a switching path (energies and Berry phases in r²SCAN+rVV10) predicts that K2TlGdI6 (C2) has an ideal switching field of 239.9 MV/cm.